First-principles data

Compound; Symmetry; Case; Theory; Bulk modulus [GPa]
Y3Ga2PbGe; Cm; -; HSE06; 71
Au6InPd; I4/mmm; -; PBEsol; 164
MgPbS4Sn2; Cmmm; on the lattice of PbMgSn2Se4; PBEsol; 38
Y2Sc2InN5; C2; -; MACE-MPA-0 (machine-learned potential); 176